Q: What does r2SCAN+U give for Mg2MnVO4 [R-3m]?
A: The density is 4.57 g/cm³ and the energy above competing phases is 44 meV/atom.

Q: What does r2SCAN give for monoclinic BaLaSbO5 [No. 14]?
A: The density is 6.49 g/cm³, the energy above competing phases is 71 meV/atom and the cohesive energy is 5.54 eV/atom.

Task: estimate the r2SCAN result for trigonal CrNiSi2 [No. 164].
Answer: magnetic moment 0.00 μB/atom

Q: What does r2SCAN give for SiN2 [Pa-3]?
A: The density is 4.27 g/cm³ and the energy above competing phases is 390 meV/atom.

Q: What does PBEsol+DMFT at 600 K with a fixed double counting, paramagnetic give for rhombohedral Co4Ni [No. 166] (double counting: fixed, bands: pbesol, kelvin: 600)?
A: The paramagnet's gap by DMFT is 0.0 eV, the mass enhancement by DMFT is 2.03, the electronic heat capacity coefficient γ by DMFT, per formula unit is 69.8 mJ/(mol K²), the paramagnet's largest lasting local moment along one axis by DMFT is 0.74 μB and the largest instantaneous local moment along one axis by DMFT is 1.61 μB.

Q: What does r2SCAN give for monoclinic Zr3TaRu4B8 [No. 6]?
A: The density is 8.72 g/cm³, the energy above competing phases is 68 meV/atom, the cohesive energy is 6.95 eV/atom and the states at Fermi level is 0.25 per eV per atom.

Task: estimate the r2SCAN result for a (111)-oriented surface of orthorhombic SmCoSi2 [No. 63] (NM calculation).
Answer: work function 4.14 eV

Q: What does r2SCAN give for the (210) surface of Sr4Be3Si20 [Pm-3n]?
A: The surface energy is 1.02 J/m2.

Task: estimate the r2SCAN result for a (221)-oriented surface of monoclinic NaBa2B17C [No. 8] (remark: may be polar).
Answer: surface energy 1.84 J/m2

Q: What does r2SCAN+rVV10 give for Cr2Sn2S5 [P1] (remark: the magnetic order is undecided)?
A: The largest atomic moment is 2.75 μB, the magnetisation is 0.37 T and the lead of parallel spins over the best other order is 0.0 meV per magnetic atom.

Q: What does BEEF-vdW give for tetragonal MnPtO4 [No. 109]?
A: The magnetic moment is 0.00 μB/atom.

Task: estimate the r2SCAN+rVV10 result for Sr2ZnO2(SeO4) [Pca21].
Answer: volume 14.9 Å³/atom